Computed values

| Compound | Symmetry | Method | σ_abs/V for a small spherical nanoparticle in water at λ = 400–700 nm [μm²/μm³] | σ_abs/V for a small spherical nanoparticle in water at λ = 700–1350 nm [μm²/μm³] |
|---|---|---|---|---|
| AgAuBi | P4/nmm, #129 | DFT-r2SCAN | 16 | 2.3 |